Computed values

| compound | case | functional | remark | segregation energy from a substitutional site in bulk Ru (negative if bound) (most stable site) [eV] |
|---|---|---|---|---|
| Ni at the Σ7 (0001) twist grain boundary in hcp Ru | one solute atom per 1.33 nm² | DFT (PBEsol) | the same calculation in r2SCAN missed its lab check | -0.39 |